Task: estimate the EAM (force field) result for a (10-10)-oriented surface of hexagonal Mg5Cu (P-62m, #189) (4.6 Å thick film).
Answer: surface energy γ 0.50 J/m^2

Task: estimate the LDA result for a (100)-oriented surface of tetragonal ScCo4Sb2 (P42/mnm, #136) (7.3 Å thick film) (remark: doubtful: it includes the strain energy of another functional's geometry).
Answer: surface energy γ 1.62 J/m^2

Task: estimate the PET-OMAD-S (machine-learned potential) result for a (11-20)-oriented surface of rhombohedral ordered AlP0.5As0.5 (R-3m, #166) (9.0 Å thick film).
Answer: surface energy γ 0.92 J/m^2

Task: estimate the WC result for a (001)-oriented surface of tetragonal Hf4TiN4 (I4/m, #87) (4.5 Å thick film) (remark: doubtful: it includes the strain energy of another functional's geometry).
Answer: surface energy γ 1.88 J/m^2

Task: estimate the HSE03 result for a (100)-oriented surface of monoclinic ZrTi4Ir (C2/m, #12) (16.1 Å thick film) (remark: doubtful: it includes the strain energy of another functional's geometry).
Answer: surface energy γ 2.40 J/m^2

Q: What does HSE give for a (11-20)-oriented surface of rhombohedral Hf2TiNbN4 (R3m, #160) (4.7 Å thick film) (remark: doubtful: it includes the strain energy of another functional's geometry)?
A: The surface energy γ is 2.73 J/m^2.

Task: estimate the GGA-PBEsol result for a (100)-oriented surface of monoclinic Hf2Te (C2/m, #12) (15.1 Å thick film).
Answer: surface energy γ 0.93 J/m^2

Task: estimate the GGA-PBEsol result for a (110)-oriented surface of tetragonal ordered Ta0.5Nb0.5W (P4/mmm, #123) (11.3 Å thick film).
Answer: surface energy γ 3.05 J/m^2

Task: estimate the r2SCAN+D3(BJ)-ATM result for a (100)-oriented surface of orthorhombic KCd2F5 (Immm, #71) (3.5 Å thick film).
Answer: surface energy γ 0.48 J/m^2

Q: What does r²SCAN give for a (100)-oriented surface of orthorhombic MnAl (Pmma, #51) (21.3 Å thick film) (remark: doubtful)?
A: The surface energy γ is 1.54 J/m^2.

Q: What does GGA-PBEsol give for a (10-11)-oriented surface of AlB2-type YSi2 (7.8 Å thick film)?
A: The surface energy γ is 0.75 J/m^2.

Task: estimate the GGA-PBEsol result for a (10-10)-oriented surface of rhombohedral Ti4Ru (R-3m, #166) (5.1 Å thick film).
Answer: surface energy γ 2.49 J/m^2

Task: estimate the bond-order (force field) result for a (010)-oriented surface of orthorhombic Cd3Se2Te (Imm2, #44) (13.2 Å thick film).
Answer: surface energy γ 0.71 J/m^2

Task: estimate the MS1 result for the (110) surface of TiRuPtAl (P4mm) (11.1 Å film) (remark: doubtful: it includes the strain energy of another functional's geometry).
Answer: surface energy γ 1.80 J/m^2

Task: estimate the r2SCAN+SOC result for a (001)-oriented surface of monoclinic RhPt8Al2 (C2/m, #12) (17.7 Å thick film) (remark: doubtful: it includes the strain energy of another functional's geometry).
Answer: surface energy γ 1.90 J/m^2

Q: What does r²SCAN give for a (010)-oriented surface of monoclinic Ba2GaSnAs (P21/m, #11) (6.9 Å thick film)?
A: The surface energy γ is 0.69 J/m^2.

Q: What does HSE give for the (111) surface of L12 AgCu3 (Pm-3m) (6.4 Å film) (remark: doubtful: it includes the strain energy of another functional's geometry)?
A: The surface energy γ is 1.12 J/m^2.

Task: estimate the GGA-PBEsol result for a (11-20)-oriented surface of trigonal HfTiNbN3 (P3m1, #156) (7.7 Å thick film).
Answer: surface energy γ 2.80 J/m^2

Task: estimate the r²SCAN result for a (100)-oriented surface of orthorhombic SrCaHgAs2 (Cmc21, #36) (8.7 Å thick film).
Answer: surface energy γ 0.90 J/m^2

Task: estimate the GGA-PBEsol result for a (001)-oriented surface of monoclinic Ta5Mo2 (C2/m, #12) (7.2 Å thick film).
Answer: surface energy γ 3.27 J/m^2

Q: What does LDA give for a (010)-oriented surface of monoclinic Y6CSe3S2 (C2/m, #12) (17.4 Å thick film) (remark: doubtful: it includes the strain energy of another functional's geometry)?
A: The surface energy γ is 1.16 J/m^2.

Task: estimate the r2SCAN+SOC result for a (100)-oriented surface of tetragonal PdPtGe (P4/nmm, #129) (7.7 Å thick film).
Answer: surface energy γ 1.36 J/m^2

Q: What does r²SCAN give for a (101)-oriented surface of tetragonal NaAlH4 (I41/a, #88) (13.5 Å thick film)?
A: The surface energy γ is 0.24 J/m^2.

Q: What does GGA-PBEsol give for a (001)-oriented surface of tetragonal WRh2 (I41/amd, #141) (11.5 Å thick film)?
A: The surface energy γ is 3.48 J/m^2.

Task: estimate the SG4 result for a (100)-oriented surface of orthorhombic Ba2HgSbBi (Cmc21, #36) (4.9 Å thick film) (remark: doubtful: it includes the strain energy of another functional's geometry).
Answer: surface energy γ 0.51 J/m^2

Q: What does MACE-MPA-0 (machine-learned potential) give for a (010)-oriented surface of orthorhombic Sr2CaP4 (Fdd2, #43) (12.8 Å thick film)?
A: The surface energy γ is 0.59 J/m^2.

Q: What does HISS give for a (001)-oriented surface of orthorhombic InSn (Pmmn, #59) (6.7 Å thick film) (remark: doubtful: it includes the strain energy of another functional's geometry)?
A: The surface energy γ is 0.22 J/m^2.

Q: What does r2SCAN+SOC give for a (110)-oriented surface of tetragonal MgZr2Pt (P4mm, #99) (11.7 Å thick film) (remark: doubtful: it includes the strain energy of another functional's geometry)?
A: The surface energy γ is 1.54 J/m^2.

Task: estimate the MACE-MPA-0 (machine-learned potential) result for the (100) surface of BaPt2As2 (I4/mmm) (8.9 Å film).
Answer: surface energy γ 0.64 J/m^2

Q: What does SevenNet-l3i5 (machine-learned potential) give for a (101)-oriented surface of tetragonal rutile SnO2 (8.0 Å thick film)?
A: The surface energy γ is 1.42 J/m^2.

Q: What does GGA-PBEsol give for the (100) surface of Ag2TeS (Cmc21) (6.7 Å film)?
A: The surface energy γ is 0.23 J/m^2.

Task: estimate the LDA result for a (100)-oriented surface of monoclinic CdAs2 (P21/c, #14) (9.6 Å thick film) (remark: doubtful: it includes the strain energy of another functional's geometry).
Answer: surface energy γ 0.41 J/m^2